Calculated properties

According to r2SCAN meta-GGA, the As_Ge–As_Ge pair in rutile germania (P4_2/mnm) (charge 0) has an O Bader charge (mean of 2 atoms, 1.3 Å from defect centre) of -1.21 e, an O Bader charge (mean of 2 atoms, 2.4 Å from defect centre) of -1.25 e, an O Bader charge (mean of 2 atoms, 2.5 Å from defect centre) of -1.25 e, an O Bader charge (mean of 2 atoms, 3.1 Å from defect centre) of -1.24 e, an O Bader charge (mean of 2 atoms, 3.2 Å from defect centre) of -1.26 e and an O Bader charge (mean of 2 atoms, 3.6 Å from defect centre) of -1.29 e.
At the r²SCAN on r²SCAN+rVV10 geometries level, a surface O atom (bonded to H and Zr, and to W of the adsorbate; 0.5 Å above the adsorbate-free surface's top heavy atom) beside intact adsorbed WF6 on hydroxylated monoclinic ZrO2(-111) surface (4.5 bridging OH/nm²) (coverage 0.75 per nm²) (remark: a bond of the surface opens) shows a net Bader charge of the oxygen atom in the ground state of -1.23 e and an atoms-in-molecules (AIM) charge on O with the core vacancy present and its charge counted of -0.81 e.
According to r²SCAN on r²SCAN+rVV10 geometries, a surface O atom (bonded to Si, and to In of the adsorbate; accepting an H bond from O; level with the adsorbate-free surface's top heavy atom) beside the adsorbed product of the step O-H* + InMe3 → O-InMe2* + CH4 on α-quartz SiO2(0001) with a geminal silanol surface concentration of 9.7 × 10¹⁴ cm⁻² (coverage 0.70 per nm²) (remark: the product may have lower forms) has a net Bader charge of the oxygen atom in the ground state of -1.50 e and an atoms-in-molecules (AIM) charge on O with the core vacancy present and its charge counted of -0.86 e.
According to r²SCAN on r²SCAN+rVV10 geometries, a surface O atom (bonded to 2 Hf, and to Si of the adsorbate; 0.1 Å above the adsorbate-free surface's top heavy atom) beside reacted SiI4 (split into I3Si (on Hf and O) and I (on Hf)) on clean m-HfO2(-111) (coverage 0.76 per nm²) (remark: other products may be lower) has a net Bader charge of the oxygen atom in the ground state of -1.52 e and an atoms-in-molecules (AIM) charge on O with the core vacancy present and its charge counted of -0.90 e.
At the r2SCAN meta-GGA level, C on O's site next to Y on Hf's site in HfZrO4 (Pc) (polar orthorhombic phase, Hf and Zr in alternate (001) planes, charge -1, on the O site with 2 Hf at 2.12 to 2.24 Å and 2 Zr at 2.15 to 2.26 Å) shows a q_Bader(O) for one atom 2.3 Å from the defect center of -1.34 e, a q_Bader(O) for one atom 2.4 Å from the defect center of -1.34 e, a q_Bader(O) for one atom 2.6 Å from the defect center of -1.33 e, a q_Bader(Hf) for one atom 2.6 Å from the defect center of 2.50 e, a q_Bader(Zr) for one atom 2.6 Å from the defect center of 2.49 e and a q_Bader(O) for one atom 2.7 Å from the defect center of -1.19 e.
According to r2SCAN meta-GGA, the H_i–Hf_Ga pair in beta-gallium(III) oxide (C2/m) (charge 0, on the Ga site with 6 O at 1.94 to 2.07 Å, atom: O with 2 Ga at 1.86 to 1.87 Å and 1 Hf at 2.05 Å, 2.1 Å from the defect) has a net Bader charge on O in the ground state of -1.31 e and a Δq_Bader(O) relative to the pristine bulk of -0.01 e.
At the r²SCAN on r²SCAN+rVV10 geometries level, an O atom (in C3NiO3; bonded to C; O-C 1.14 Å) of the adsorbed product of the step Ni(CO)4 → Ni(CO)3* + CO* on clean Rh(111) (coverage 1.01 per nm²) (remark: the product may have lower forms; a charge-transfer final state, so the main line may lie higher) shows an atoms-in-molecules (AIM) charge on O with the core vacancy present and its charge counted of -0.70 e and a Bader electrons gained by the adsorbate upon core-hole creation (overestimates the charge transfer) of 0.90.
At the r²SCAN on r²SCAN+rVV10 geometries level, a surface O atom (bonded to 3 Zn, and to In of the adsorbate; 1.7 Å below the adsorbate-free surface's top heavy atom) beside reacted InMe3 (split into C2H6In (on F and O) and CH3 (on Zn)) on fluorinated wurtzite-phase ZnO(10-10) carrying 11.9 F/nm² (coverage 0.75 per nm²) (remark: the surface is metastable, as it has a lower form; other products may be lower) shows a net Bader charge of the oxygen atom in the ground state of -1.25 e and an atoms-in-molecules (AIM) charge on O with the core vacancy present and its charge counted of -0.80 e.
According to r2SCAN meta-GGA, the V_O–V_O pair in zircon (ZrSiO4) (charge -2) (remark: the vacancy's electrons may be shared out unevenly) has a q_Bader(O) for one atom 4.1 Å from the defect center of -1.49 e and a q_Bader(O) for one atom 4.2 Å from the defect center of -1.49 e.
At the r2SCAN meta-GGA level, the V_O–V_O pair in wurtzite beryllium oxide (P6_3mc) (charge -2, atom: O with 3 Be at 1.55 Å, 2.9 Å from the defect) (remark: leaves out electrons in basins with no nucleus) shows a net Bader charge on O in the ground state of -1.72 e and a Δq_Bader(O) relative to the pristine bulk of 0.00 e.
At the r2SCAN meta-GGA level, Sc_Ti in tetragonal STO (charge -1, atom: O with 1 Ti at 1.88 Å, 1 Sc at 2.04 Å and 4 Sr at 2.66 to 2.88 Å, 2.0 Å from the defect) shows a net Bader charge on O in the ground state of -1.33 e and a Δq_Bader(O) relative to the pristine bulk of -0.02 e.
According to r²SCAN on r²SCAN+rVV10 geometries, an O atom (in C5MoO5; bonded to C, and to Si of the surface; O-C 1.27 Å, O-surface Si 1.84 Å) of reacted Mo(CO)6 (split into C5MoO5 (on N and Si) and CO (on N and Si)) on pristine β-Si3N4(0001) (coverage 0.67 per nm²) (remark: the surface is metastable, as it has a lower form; other products may be lower) has a net Bader charge of the oxygen atom in the ground state of -1.31 e, an atoms-in-molecules (AIM) charge on O with the core vacancy present and its charge counted of -0.80 e and a Bader electrons gained by the adsorbate upon core-hole creation (overestimates the charge transfer) of 0.36.
According to r²SCAN on r²SCAN+rVV10 geometries, a surface O atom (bonded to 3 La, and to Si of the adsorbate; 0.2 Å below the adsorbate-free surface's top heavy atom) beside the adsorbed product of the step O-H* + Si2Cl6 → O-Si(SiCl3)Cl2* + HCl (SiCl3 = trichlorosilyl) on hydroxylated hexagonal La2O3(0001), with 10.0 OH per nm² (coverage 0.83 per nm²) (remark: one of several forms of this termination; the surface is metastable, as it has a lower form; the product may have lower forms) has a net Bader charge of the oxygen atom in the ground state of -1.54 e.
According to r²SCAN on r²SCAN+rVV10 geometries, an O atom (bonded to H and C; donating 2 H bonds to O) of intact adsorbed acetylacetone (enol) on clean Cu2O(111) surface (coverage 0.81 per nm²) (remark: another termination may be more stable; the surface is metastable, as it has a lower form; includes a rearrangement of the slab) has a net Bader charge of the oxygen atom in the ground state of -1.25 e.
According to r2SCAN meta-GGA, Pt_i in α-aluminum oxide (R-3c) (charge +4, atom: O with 4 Al at 1.92 to 2.15 Å and 1 Pt at 1.98 Å, 2.0 Å from the defect) (remark: metastable, as the same atoms form a lower defect) has a net Bader charge on O in the ground state of -1.37 e and a Δq_Bader(O) relative to the pristine bulk of 0.30 e.
According to r2SCAN meta-GGA, an extra O atom in amorphous Ru72B28 (in one cell, at the most stable site, with nearby atoms B 1.36, Ru 1.99, Ru 2.06 Å away) (remark: a most stable site has a host atom moved to another place, and a lower one may have been missed; a learned potential made the glass) has a q_Bader(O) of -1.35 e, an approximate volume change per added O atom of 7.2 Å³ and a maximum host-atom displacement d_max (found for boron) of 3.16 Å.
At the r2SCAN meta-GGA level, an additional O atom in a-Pd80Si20 (in one cell, at the highest saddle of the easiest endless path, with nearby atoms Pd 2.04, Pd 2.04, Pd 2.08, Pd 2.25 Å away) (remark: a learned potential made the glass) shows a q_Bader(O) of -0.85 e, an approximate volume change per added O atom of 11.4 Å³ and a maximum host-atom displacement d_max (found for palladium) of 0.79 Å.
At the r2SCAN meta-GGA level, the F_O–Al_Sc pair in cubic scandia (charge -1, on the Sc site with 6 O at 2.12 Å) shows a q_Bader(O) for one atom 4.6 Å from the defect center of -1.38 e, a q_Bader(O) for one atom 4.8 Å from the defect center of -1.38 e, a q_Bader(Sc) for one atom 5.2 Å from the defect center of 1.90 e and a q_Bader(Sc) for one atom 6.2 Å from the defect center of 2.07 e.
According to r²SCAN on r²SCAN+rVV10 geometries, an O atom (bonded to Ru, and to As and In of the surface) of intact adsorbed RuO4 on bare In0.5Ga0.5As(110) (coverage 0.69 per nm²) (remark: the alloy is an ordered stand-in; a bond of the surface opens; less sure, as electrons probably drifted into a level that the hole pulls down) has an atoms-in-molecules (AIM) charge on O with the core vacancy present and its charge counted of -0.69 e and a Bader electrons gained by the adsorbate upon core-hole creation (overestimates the charge transfer) of 0.60.
According to r2SCAN meta-GGA, an O atom (bonded to 3 Al at 1.75 to 1.84 Å; 2.8 Å from the defect's centre; 3.6 Å into the amorphous Al2O3 from the electrode's outer plane) at interstitial O (2.0 Å into the amorphous Al2O3 from the electrode's outer plane) in a stack of amorphous Al2O3 layer between (001)-oriented TaN electrodes with an additional 4.8 oxygen atoms per square nanometre (remark: one small model of the interface; the stack has a lower, rebuilt form; includes a wider rearrangement of the stack; atoms move off their sites) has a ground-state net Bader charge on the oxygen atom of -1.71 e and a change in the atom's electron count on creating its core hole, for bands within about 1 eV of the Fermi level of 0.00.
According to r2SCAN meta-GGA, the H_i–N_O pair in rhombohedral LAO (charge 0, atom: O with 2 Al at 1.91 Å and 4 La at 2.44 to 2.82 Å, 4.7 Å from the defect) has a net Bader charge on O in the ground state of -1.55 e and a Δq_Bader(O) relative to the pristine bulk of 0.00 e.
At the r2SCAN meta-GGA level, the V_Hf–F_O pair in hafnium silicate (I4_1/amd) (charge -3, atom: O with 1 Si at 1.58 Å and 1 Hf at 2.05 Å, 2.2 Å from the defect) shows a net Bader charge on O in the ground state of -1.44 e and a Δq_Bader(O) relative to the pristine bulk of 0.04 e.
According to r2SCAN meta-GGA, an O atom (bonded to 2 Hf at 2.00 to 2.09 Å and 1 Ti at 2.02 Å; 2.7 Å from the defect's centre; 2.0 Å into the monoclinic HfO2(010) from the electrode's outer plane) at an O vacancy (2.2 Å into the monoclinic HfO2(010) from the electrode's outer plane) in a stack of TiN(001)/HfO2(010)/TiN(001) heterostructure with HfO2 in the monoclinic phase (remark: one small model of the interface; the stack has a lower, rebuilt form) has a ground-state net Bader charge on the oxygen atom of -1.32 e and a change in the atom's electron count on creating its core hole, for bands within about 1 eV of the Fermi level of 0.00.
At the r²SCAN on r²SCAN+rVV10 geometries level, an O atom (bonded to 2 Si of the surface) of reacted MoOCl4 (split into Cl4Mo (on H) and O (on Si)) on H-covered Si(100)-p(2×1) with all dimers doubly occupied (one H per dimer Si) (coverage 0.85 per nm²) (remark: other products may be lower) shows a net Bader charge of the oxygen atom in the ground state of -1.63 e, an atoms-in-molecules (AIM) charge on O with the core vacancy present and its charge counted of -0.95 e and a Bader electrons gained by the adsorbate upon core-hole creation (overestimates the charge transfer) of 0.23.